DFT results

At the r²SCAN ΔSCF on r²SCAN+rVV10 geometries level, a C atom (in C12H15HfO; bonded to 3 H and C; one of 2 alike) of the adsorbed product of the step O-Hf(MeCp)2(OMe)* + H2O → O-Hf(MeCp)2(OH)* + MeOH (earlier: Hf(MeCp)2Me(OMe) binds at O-H and loses Me as CH4) on hydroxylated α-cristobalite SiO₂(101) (single silanols, 4.9 OH/nm²) (at a coverage of 0.61/nm²) (remark: not checked against measurements; the product may have lower forms) shows a core-level C 1s binding-energy shift (relative to C bonded to 3 H and C in gaseous Hf(MeCp)2Me(OMe)) of 0.23 eV, an initial-state part of the C 1s shift (relative to C bonded to 3 H and C in gaseous Hf(MeCp)2Me(OMe)) of 0.75 eV and a final-state (screening) part of the C 1s shift (relative to C bonded to 3 H and C in gaseous Hf(MeCp)2Me(OMe)) of -0.52 eV.
According to r²SCAN ΔSCF on r²SCAN+rVV10 geometries, a C atom (bonded to 3 H and C) of intact adsorbed EtCOOH on clean Ru(0001) (at a coverage of 0.99/nm²) (remark: not checked against measurements; the hole is probably overscreened in this small cell) has a core-level C 1s binding-energy shift (relative to C bonded to 3 H and C in gaseous EtCOOH, after adding the adsorbate-free surface's work function) of -0.40 eV and a final-state (screening) part of the C 1s shift (relative to C bonded to 3 H and C in gaseous EtCOOH, after adding the adsorbate-free surface's work function) of -1.41 eV.
At the r²SCAN ΔSCF on r²SCAN+rVV10 geometries level, a C atom (in C3H9OSi; bonded to 3 H and Si; one of 2 alike) of reacted SiMe3(OMe) (split into C3H9OSi (on Al and O) and CH3 (on Al)) on clean (0001) face of Al₂O₃ in the alpha phase (at a coverage of 0.73/nm²) (remark: not checked against measurements; other products may be lower) shows a core-level C 1s binding-energy shift (relative to C bonded to 3 H and Si in gaseous SiMe3(OMe)) of -0.36 eV, an initial-state part of the C 1s shift (relative to C bonded to 3 H and Si in gaseous SiMe3(OMe)) of 0.58 eV and a final-state (screening) part of the C 1s shift (relative to C bonded to 3 H and Si in gaseous SiMe3(OMe)) of -0.94 eV.
According to r²SCAN ΔSCF on r²SCAN+rVV10 geometries, a C atom (in C6H15HfN2; bonded to 3 H and C; C-C 1.51 Å) of the adsorbed product of the step O-Hf(NEtMe)3* → O-Hf(NEtMe)(NMeCHMe)* + HNEtMe (earlier: Hf(NEtMe)4 binds at O-H and loses NEtMe as HNEtMe) on hydroxylated monoclinic HfO2(-111), with 2.3 terminal OH and 2.3 bridging OH per nm² (coverage 0.76 per nm²) (remark: not checked against measurements; the product may have lower forms) has a core-level C 1s binding-energy shift (relative to C bonded to 3 H and C in gaseous Hf(NEtMe)4) of -0.53 eV, an initial-state part of the C 1s shift (relative to C bonded to 3 H and C in gaseous Hf(NEtMe)4) of 0.37 eV and a final-state (screening) part of the C 1s shift (relative to C bonded to 3 H and C in gaseous Hf(NEtMe)4) of -0.90 eV.
At the HSE06 ΔSCF on r²SCAN geometries level, a nearest-neighbor C_{Si}–Fᵢ pair in Si (charge -1, atom: C with 4 Si at 1.97 to 2.07 Å and 1 F at 2.46 Å, part of the defect) (remark: such values missed their lab check; one k-point can split like atoms by about 0.3 eV) shows a core-level C 1s binding-energy shift (relative to C on Si's site at charge 0) of -0.72 eV.